With r2SCAN, we obtain for Ba3Ag4Sn4 (Immm, no. 71) a permittivity at 633 nm (ε1) of -1.3 and a permittivity at 633 nm (ε2) of 11.